{"formula": "orthorhombic La(CO3)(OH)", "sg": "P212121", "xc": "r2SCAN shifted to the HSE06 gap", "refractive index at long wavelengths": 1.73, "electronic permittivity": 2.98, "refractive index at 589 nm": 1.74, "birefringence at long wavelengths": 0.062, "birefringence at 589 nm": 0.064, "Abbe number": 64}
{"formula": "Cu3TiSe4", "sg": "P-43m", "xc": "r2SCAN", "remark": "metallic, and in good metals electrons carry most of the heat", "electronic thermal conductivity by Wiedemann Franz at 300 K [W/(m K)]": 5.0, "bulk over shear modulus": 2.10, "longitudinal sound speed [km/s]": 3.17, "transverse sound speed [km/s]": 1.71, "mean sound speed [km/s]": 1.91, "Debye temperature [K]": 202, "minimum lattice thermal conductivity [W/(m K)]": 0.46}